Computed values

DFT (r2SCAN) predicts that the hexagonal GaHf2C (11-20) surface (P6_3/mmc, No. 194) (slab thickness = 4.9 Å) has a surface formation energy of 2.4 J/m². DFT-PBEsol predicts that a neutral Y interstitial in Ba3YNb2O9 (P-3m1) (30-atom cell) has a near-Fermi-level density of states (DOS, window half-width ≈ 0.4 eV) of 0.293 states/eV per atom. DFT (r2SCAN) predicts that the orthorhombic Al2In3Sb5 (100) surface (Imm2, No. 44) (slab thickness = 9.0 Å) has a computed E_gap of 1.0 eV. HISS predicts that the point defect Pb_Ga in orthorhombic Ga2Ba3Ge2 (Immm, No. 71) (1 out of 10) has a near-Fermi-level density of states (DOS, window half-width ≈ 0.4 eV) of 0.286 states/eV per atom. hybrid DFT (HSE06) predicts that tetragonal Ga3CuP2Se2 (P-4m2, No. 115) (remark: doubtful: it includes the strain energy of another functional's geometry) has a formation enthalpy of -0.6 eV atom⁻¹. AM05 predicts that a slab model of the (110) surface of AlCa2Sr (thickness: approx. 8 Å, indexing: ordered cell) has an electron work function of 1.9 eV. PBEsol+U gives a neutral Cu interstitial in CaMg2S3 (P-3m1) (24-atom cell) (remark: doubtful) a cell spin magnetic moment of 0.003 μ_B and a maximum site-projected spin moment of 0.000 μ_B. DFT (r2SCAN) gives the point defect B_i× in Ni (27-atom simulation cell) a maximum atomic displacement in the host lattice of 0.127 angstrom. hybrid DFT (HSE06) gives the rhombohedral Al2AsSb (010) surface (R-3m, No. 166) (slab thickness = 5.7 Å) an electron work function of 4.0 eV. DFT (r2SCAN) predicts that the point defect V_Zr× (site 1 of 2) in orthorhombic ZnTiZr4 (Cmmm, No. 65) (36-atom supercell, elemental reference states) has an E_f of 2.2 eV. PET-MAD-S 1.6 (machine-learned potential) predicts that orthorhombic AlInBSb3 (Imm2, No. 44) has a cell volume per atom of 27 Å^3/atom. r2SCAN+D3(BJ)-ATM gives the point defect In_Sr in orthorhombic CuSrO2 (1 out of 8) a substitution energy E_sub of 4.1 eV. DFT-PBEsol predicts that monoclinic WNbO5 (C2/c, No. 15) has a formation enthalpy of -2.3 eV atom⁻¹. DFT-PBEsol gives Cs2KInBr4 (I4/mmm) a C33 of 32.79 GPa, a C44 of 3.10 GPa, a maximum phonon frequency at Γ (simulation cell) of 104.9 cm^-1, a Poisson's ratio (Hill) of 0.317, a longitudinal wave speed cL in a polycrystal of 2.474 km/s and a shear sound speed (polycrystalline) of 1.280 km/s. DFT (r2SCAN) predicts that the point defect V_P× (site 5 of 7) in rhombohedral Al3In4P7 (R3m, No. 160) (42-atom simulation cell) (remark: doubtful: the moment doesn't fit the electron count, so bands are partly filled on this k-mesh) has a cell spin magnetic moment of 0.625 μ_B and a maximum site-projected spin moment of 0.041 μ_B. DFT-PBEsol predicts that Zr2Ti2C3 (C2/m) has a bulk modulus K of 188 GPa.